- intermetallic ZrCuInBi in P4/nmm, (100) surface plane, 8.4 Å thick layer: optB88-vdW (remark: doubtful: it includes the strain energy of another functional's geometry) E_surf 0.49 J/m2
- Y2BiO2 (yttrium bismuth oxide) in I4/mmm: GGA-PBE lattice parameter along the a axis 3.888 Å, lattice parameter c 13.58 Å, volumetric mass density 6.779 g/cm3, avg. NN distance r_NN 2.503 Å, minimum interatomic distance 2.233 Å [expt.: a = 3.872, c = 13.261 Å (ThCr2Si2 type, polycrystal, nominal O content x = 1.5, excess interstitial O, powder XRD Rietveld)]
- LuO7ScSi2 in C2, neutral O-site vacancy (VO) (site 2 of 4), 33-atom host supercell: GGA-PBEsol theoretical largest gap near E_F 2.922 eV, theoretical gap between the highest occupied and lowest unoccupied levels 2.922 eV
- ordered W0.5Mo0.5Te2 in Cm, two-dimensional crystal, 2-layer: PBE0@PBE theoretical min. direct gap 2.194 eV
- CsRb3Au4 in Im-3m: LDA volume per atom 30.8 Å³ per atom
- MgZrTiO5 (magnesium zirconium titanium oxide) in Amm2: SCAN (remark: doubtful: it includes the strain energy of another functional's geometry) enthalpy of formation -3.45 eV per atom
- ordered Sn0.1Si0.9 in I-4m2, Ga at the Sn position (GaSn), 1-in-5 replacement: GGA-PBEsol (remark: doubtful) net spin magnetisation per cell 0.276 Bohr magnetons, largest local magnetic moment (spin contribution) 0.011 Bohr magnetons
- GeSc2SeTe3 in Imm2, (010) surface, 5.9 Å film: GGA-PBE electron affinity 4.20 eV
- B4N3P in Cm, (010) surface plane, 4.1 Å thick layer: GGA-PBEsol electron affinity 5.84 eV
- TiV3Al2C2 (titanium vanadium aluminum carbide) in P3m1, (11-20) surface plane, 7.3 Å thick layer: GGA-PBEsol E_surf 3.02 J/m2
- LiBiCl4 in C2/m: PBE+D3(BJ) average interlayer spacing 5.894 Å
- ordered Cd0.8Hg0.2S in I-4m2: PET-OMAD-S (machine-learned potential) (remark: without LO-TO splitting) highest optical phonon frequency at Γ 285 1/cm
- Li2NbBiO6 (lithium niobium bismuth oxide) in R-3: GGA-PBEsol theoretical energy gap 1.40 eV
- Au3In2Sb in C2/m, (010) surface, 10.5 Å film: GGA-PBEsol E_surf 0.38 J/m2
- ordered Cd0.5Hg0.5Se in P3m1: GGA-PBE lattice parameter along the a axis 4.413 Å, lattice parameter c 7.202 Å
- MoS2, neutral S vacancy in a sheet, under +1.2% of biaxial strain in its plane, 36-atom cell: GGA-PBEsol z_max − z_min of the atomic positions 3.150 Å, mean outward NN displacement Δr around the defect -0.008 Å, maximum host-atom displacement Δr_max 0.071 Å
- RbBi2 in Fd-3m, Cd substituting for Bi, 25% Cd: r²SCAN (remark: doubtful) electronic density of states near the Fermi level (within about 0.4 eV) 0.474 states/eV per atom
- HgZn5Te6 (mercury zinc telluride) in Cm: GGA-PBEsol m_h* (harmonic average over directions) 0.158 m_e, shear modulus (VRH average) 22.29 GPa, Young's modulus (Voigt–Reuss–Hill average) 58.16 GPa, ν_VRH 0.305, polycrystalline longitudinal sound velocity 3.570 km s⁻¹
- ordered Ge0.5Si0.5O2 in C2: RPBE (remark: doubtful: it includes the strain energy of another functional's geometry) enthalpy of formation -1.97 eV per atom
- ordered Al0.5Ga1.5O3 in Cm: GGA-PBE (remark: doubtful: it includes the strain energy of another functional's geometry) Ga2O3–Al2O3 mixing energy (C2/m endmembers as reference) 13.89 meV atom⁻¹
- Ni3Te2 (nickel telluride) in P21/m, (100) surface plane, 12.2 Å thick layer: WC electronic density of states near the Fermi level (within about 0.2 eV) 1.000 states/eV per atom
- Si2GeO6 in C2: r²SCAN volume per atom 12.9 Å³ per atom
- FeSe in P4/nmm, sheet, 3 layers: r²SCAN (remark: doubtful) electronic density of states near the Fermi level (within about 0.2 eV) 0.713 states/eV per atom
- ordered Sn1.5Ge1.5N4 in Pm: GGA-PBEsol K_0 120 GPa